Calculations on the F_{O}–La_{Hf} pair in hafnon (HfSiO4) (charge -1, spin 1/2, about Cs symmetry, nucleus: O with 1 Si at 1.64 Å and 2 Hf at 2.08 to 2.18 Å, 1.64 Å from the atom with the most spin) with r2SCAN on HSE06 geometries (remark: this charge is never the stable one; in a test radical the isotropic part was over 25% off the all-electron value) yield an isotropic ¹⁷O HFCC of -95.9 MHz and an A_dip(¹⁷O) (A∥ = A_iso + 2A_dip) of -9.97 MHz.
With DD-PBE0 on HSE06 geometries, we obtain for the Ta_{Hf}–H_{i} pair in Hf1 O2 [Pca21] (charge -3, spin 1/2, about C1 symmetry, nucleus: O with 3 Hf at 2.04 to 2.61 Å and 1 Ta at 2.11 Å, 2.11 Å from the atom with the most spin) (remark: the electron may be partly the host's own) an isotropic ¹⁷O HFCC of -0.35 MHz, an A_dip(¹⁷O) (A∥ = A_iso + 2A_dip) of -4.75 MHz and a N↑ − N↓ in the atom's Voronoi cell of 0.041 electrons.
With DFT-HSE06, we obtain for the Al_{Zr}–Al_{Zr} pair in monoclinic ZrO2 [P21/c] (charge -1, spin 1/2, about C1 symmetry, nucleus: O with 1 Al at 1.84 Å and 2 Zr at 2.19 to 2.23 Å, 2.4 Å from the atom with the most spin) (remark: this charge is never the stable one) an isotropic ¹⁷O HFCC of -40.7 MHz, an A_dip(¹⁷O) (A∥ = A_iso + 2A_dip) of -29.4 MHz, a ¹⁷O nuclear quadrupole coupling e²Qq/h of -2.60 MHz, an asymmetry parameter η of 0.57, a N↑ − N↓ in the atom's Voronoi cell of 0.173 electrons and an integrated s spin density inside the atomic PAW sphere of 0.006 electrons.
With DFT-HSE06, we obtain for La on Hf's site next to Ta on Hf's site in HfZrO4 [Pc] (polar orthorhombic phase, Hf and Zr in alternate (001) planes, charge -1, spin 1/2, about C1 symmetry, nucleus: O with 1 Hf at 2.12 Å, 2 Zr at 2.15 to 2.23 Å and 1 Ta at 2.23 Å, 2.23 Å from the atom with the most spin) an isotropic ¹⁷O HFCC of 0.01 MHz, an A_dip(¹⁷O) (A∥ = A_iso + 2A_dip) of -3.29 MHz, a ¹⁷O nuclear quadrupole coupling e²Qq/h of -0.70 MHz, an asymmetry parameter η of 0.63, a N↑ − N↓ in the atom's Voronoi cell of 0.034 electrons and a site-projected net spin of p character (PAW sphere) of 0.008 electrons.
Calculations on the Ca_{Al}–Zr_{Al} pair in alpha-Al2O3 (charge -1, spin 1/2, about C3 symmetry, nucleus: O with 4 Al at 1.83 to 1.99 Å, 4.36 Å from the atom with the most spin, mean of 3 alike) with DD-PBE0 on HSE06 geometries yield an isotropic ¹⁷O HFCC of -1.37 MHz, an A_dip(¹⁷O) (A∥ = A_iso + 2A_dip) of -0.23 MHz, a ¹⁷O nuclear quadrupole coupling e²Qq/h of 2.14 MHz and a N↑ − N↓ in the atom's Voronoi cell of 0.001 electrons.